Compound & Symmetry & Case & experiment & Theory & Remark & Result \\
\hline
ScGaAlN3 & P63mc & neutral Al vacancy, 36-atom cell & - & DSH & - & theoretical largest eigenvalue gap in the neighborhood of the Fermi level 1.282 eV; theoretical energy gap between occupied and unoccupied states 0.647 eV; cell spin magnetic moment 3 μ_B; largest single-site spin moment (m$_{max}$) 0.728 μ_B \\
MgPd$_{14}$In & P4/mmm, #123 & neutral palladium monovacancy (VPd) (site 3 of 5), simulation box of 32 atoms & - & v2-sregTM & - & DOS within ~0.4 eV of E$_{F}$ 1.187 states/eV per atom \\
ThCr2Si2-type RbCo$_{2}$Se$_{2}$ & I4/mmm, #139 & (100) facet, 7.6 Å thick film & - & HSE03 & doubtful & vacuum work function 3.73 eV \\
Mg$_{8}$LaZn$_{4}$ & I4/mmm, #139 & indium dopant on a zinc site (InZn) (site 1 of 2), substituted fraction x = 1/16 & - & DFT (PBEsol) & - & ΔE$_{sub}$ -0.15 eV \\
MnFe$_{2}$Ni$_{3}$ & P4/nmm, #129 & (100) facet, 7.0 Å thick film & - & DFT-LDA & - & vacuum work function 4.54 eV \\
MnFe$_{14}$Ga & Cmmm, #65 & - & - & r2SCAN meta-GGA & - & DOS within ~0.4 eV of E$_{F}$ 0.719 states/eV per atom; spin polarization near the Fermi level -51.89 %; largest single-site spin moment (m$_{max}$) 3.228 μ_B \\
Li$_{2}$CaGe & Fm-3m, #225 & neutral native lithium interstitial ($\mathrm{Li_{i}}$), 64-atom cell, chemical potentials of the pure elements & - & optB86b-vdW & doubtful: it includes the strain energy of another functional's geometry & E$_{form}$ 2.57 eV \\
TaSb & P2$_{1}$3, #198 & - & - & DFT (PBEsol) & - & VRH Poisson's ratio 0.302; polycrystalline longitudinal sound velocity 4.459 km/s; speed of sound (shear waves, polycrystal) 2.373 km/s; Debye temperature from elastic wave velocities 293.4 K \\
V$_{3}$Ru$_{5}$ & Pbam, #55 & (100) facet, 7.8 Å thick film & - & DFT (PBEsol) & - & vacuum work function 4.32 eV \\
BaNi$_{2}$Si & P6$_{3}$/mmc, #194 & (11-20) facet, 10.0 Å thick film & - & r2SCAN meta-GGA & doubtful & DOS within ~0.2 eV of E$_{F}$ 0.703 states/eV per atom \\
PbBi$_{2}$S$_{4}$ & R-3m, #166 & ultrathin sheet, 1L nanosheet & - & HISS+SOC & - & VBM depth below vacuum 6.92 eV \\
MgCo$_{2}$B$_{2}$ & I4/mmm, #139 & (100) facet, 6.9 Å thick film & - & SevenNet-l3i5 (machine-learned potential) & - & surface energy per unit area 2.21 J/m^2 \\
InGaSSe & P3m1, #156 & ultrathin sheet, 2-layer & - & HSE06+D3 & - & theoretical lowest direct band-gap energy E$_{dir}$ 2.066 eV; harmonic average of the effective mass of holes over crystal directions 3.834 mₑ \\
Sr$_{2}$CrTaO$_{6}$ & I4/m, #87 & - & - & DFT (PBEsol) & not the ground state & largest single-site spin moment (m$_{max}$) 2.383 μ_B \\
2H-copper aluminum oxide & - & (10-10) facet, 4.9 Å thick film & - & r2SCAN meta-GGA & - & electron affinity χ 3.05 eV \\
CdBi$_{2}$PbO$_{6}$ & R3, #146 & fluorine dopant on an oxygen site (FO) (site 1 of 2), substituted fraction x = 1/24 & - & r2SCAN meta-GGA & - & ΔE$_{sub}$ -1.30 eV \\
CsCaAt$_{3}$ & P6$_{3}$/mmc, #194 & potassium dopant on a cesium site (KCs), substituted fraction x = 1/6 & - & DFT (PBEsol) & - & theoretical largest eigenvalue gap in the neighborhood of the Fermi level 2.521 eV; theoretical energy gap between occupied and unoccupied states 2.521 eV \\
MgNi$_{4}$Al$_{8}$ & C2/m, #12 & - & - & DFT (PBEsol) & - & DOS within ~0.4 eV of E$_{F}$ 0.335 states/eV per atom \\
SiSbSe$_{3}$ & R-3, #148 & ultrathin sheet, 2-layer & - & r2SCAN+D3(BJ) & - & VBM depth below vacuum 5.37 eV \\
MnTe$_{2}$ (manganese ditelluride) & P-3m1, #164 & aluminum dopant on a manganese site (AlMn), substituted fraction x = 1/9 & - & r2SCAN meta-GGA & - & DOS within ~0.4 eV of E$_{F}$ 0.397 states/eV per atom; spin polarization near the Fermi level 52.54 %; cell spin magnetic moment 24.57 μ_B; largest single-site spin moment (m$_{max}$) 3.747 μ_B \\
BaO$_{6}$Br$_{2}$ & C2/c, #15 & (010) facet, 8.1 Å thick film & - & r2SCAN+rVV10 & - & surface energy per unit area 0.42 J/m^2 \\
SrNi2F6 & P-31m & (11-20) surface, 10.4 Å film & - & r2SCAN meta-GGA & - & theoretical band gap 2.68 eV \\
Fe$_{5}$Ni$_{6}$Ge & Immm, #71 & (001) facet, 5.2 Å thick film & - & DFT (PBEsol) & - & surface energy per unit area 2.85 J/m^2 \\
HfFeNiSi$_{2}$ & I-4m2, #119 & - & - & BEEF-vdW & - & DOS within ~0.2 eV of E$_{F}$ 0.569 states/eV per atom \\
YGa$_{3}$Cu$_{4}$O$_{8}$ & C2/m, #12 & - & - & r2SCAN meta-GGA & - & YCuO$_{2}$–GaCuO$_{2}$ mixing energy (P63/mmc endmembers as reference) 89.28 meV per atom \\
BaAuAl$_{2}$Ge & I4mm, #107 & neutral barium monovacancy (VBa), simulation box of 25 atoms & - & r2SCAN meta-GGA & - & DOS within ~0.4 eV of E$_{F}$ 0.333 states/eV per atom \\
BaAg$_{2}$Bi$_{2}$ & P-1, #2 & - & - & r2SCAN+rVV10+SOC & - & DOS within ~0.4 eV of E$_{F}$ 0.272 states/eV per atom \\
Ga$_{5}$AlP$_{6}$ & P-4m2, #115 & - & - & r2SCAN meta-GGA & - & unit-cell parameter a 3.859 Å; c 16.36 Å \\
Mn & P63/mmc & (0001) surface, 15.9 Å film & - & r2SCAN meta-GGA & - & DOS within ~0.2 eV of E$_{F}$ 1.116 states/eV per atom \\
TaPtCu4 & F-43m & - & - & DFT (PBEsol) & doubtful: the average over energy may be far from the value at the Fermi level itself, and can even change the other way & DOS within ~0.4 eV of E$_{F}$ 0.441 states/eV per atom \\
OsRu$_{8}$As$_{6}$ & R-3, #148 & - & - & DFT (PBEsol) & - & volume 15.0 A^3/atom \\
willemite (zinc silicate) & - & - & band gap = 5.4 eV (willemite) & r2SCAN meta-GGA & - & theoretical largest eigenvalue gap in the neighborhood of the Fermi level 3.493 eV; theoretical energy gap between occupied and unoccupied states 3.493 eV \\